DFT results

[HSE06] nitrogen on the oxygen site with added hydrogen near the interface of a-HfO2 on a-In3GaZn2O8, 2.6 Å into the amorphous In3GaZn2O8 from interface 1 (remark: one site in one model; a metastable level; the glass itself may hold the carrier; the passivant doesn't stay bonded at the defect; this method missed its lab check): Et − Ev (+1/0), a-In3GaZn2O8 = 0.73 eV